[r2SCAN+rVV10] 2H-MoTe2 in P63/mmc, interstitial Pd: distance from the Pd atom to its nearest neighbour, Te (charge 0) = 2.51 Å